Calculated properties

monoclinic RhCa3C4 (C2/m, monoclinic) / DFT-r2SCAN / mean bond length between the Rh site and its 2 nearest neighbours 1.997 Å